First-principles data

formula  theory  remark  result
amorphous 68SnO2-23HfO2-9ZnO (mol%)  r2SCAN+rVV10  a learned potential made the glass  mass density 7.155 g/cm3; elastic modulus 130 GPa; average number of nearest neighbors per cation 5.85; average nearest-neighbor bond length 2.071 Å; ΔE_form -2.19 eV/atom
amorphous As60Te40  HSE06  a learned potential made the glass  calculated bandgap without tail states 1.34 eV
amorphous Al0.54Hf0.37La0.09O1.332N0.235  r²SCAN  a learned potential made the glass  low-frequency dielectric constant 16.1
amorphous Sb15Te74Se11  r2SCAN+rVV10  a learned potential made the glass  mass density 5.691 g/cm3; elastic modulus 18.2 GPa; average CN 2.38; average nearest-neighbor bond length 2.822 Å; ΔE_form 0.0533 eV/atom
amorphous Hf43La25Ta25Si7 oxide  r²SCAN  a learned potential made the glass  low-frequency dielectric constant 20.7
amorphous Co73Ta20Zr7  r²SCAN  a learned potential made the glass  mass density 10.98 g/cm3; average CN 12.4; average nearest-neighbor bond length 2.644 Å; ΔE_form 0.0140 eV/atom
amorphous H39Si22N21C18 at 2.007 g/cm³  r2SCAN+rVV10  a learned potential made the glass  elastic modulus 94.7 GPa; average nearest-neighbor bond length 1.763 Å; ΔE_form -0.407 eV/atom; calculated pressure -0.36 GPa
amorphous As15Ga6Se79  a learned potential  -  mass density 4.239 g/cm3; atomic number density 32.81 atoms/nm³; mean coordination number (MCN) 2.295
amorphous Si0.45Al0.29Sc0.2Y0.06O1.574N0.1  r²SCAN  a learned potential made the glass  energy of formation per atom -3.04 eV/atom
amorphous 77.7SiO2-14.3P2O5-8ZnO (mol%)  r²SCAN  a learned potential made the glass  low-frequency dielectric constant 4.36
amorphous 60Ta2O5-24TiO2-16BaO (mol%)  r2SCAN with HSE06's shift  a learned potential made the glass  calculated band gap energy by the Tauc method 4.48 eV; n (λ = 633 nm) 2.098
amorphous Ge31Se57S12  r2SCAN+rVV10  a learned potential made the glass  mass density 3.889 g/cm3; elastic modulus 16.2 GPa; average CN 2.62; average nearest-neighbor bond length 2.352 Å; ΔE_form -0.202 eV/atom
amorphous 78.8ZrO2-21.2La2O3 (mol%)  r2SCAN+rVV10  a learned potential made the glass  mass density 5.799 g/cm3; elastic modulus 122 GPa; average number of nearest neighbors per cation 6.68; average nearest-neighbor bond length 2.269 Å; ΔE_form -3.72 eV/atom
amorphous 55.6In2O3-22.2Ga2O3-7.4Al2O3-14.8ZnO (mol%)  r2SCAN+rVV10  a learned potential made the glass  mass density 6.233 g/cm3; elastic modulus 116 GPa; average number of nearest neighbors per cation 5.21; average nearest-neighbor bond length 2.071 Å; ΔE_form -1.94 eV/atom
amorphous Ge32As27Te27S14  r2SCAN with HSE06's shift  a learned potential made the glass; this method failed a lab check: Tauc gap, between like materials  calculated band gap energy by the Tauc method 0.726 eV
amorphous Si52C26N22 (2.328 g/cm3)  r2SCAN with HSE06's shift  a learned potential made the glass; this method failed a lab check: refractive index  n (λ = 633 nm) 2.582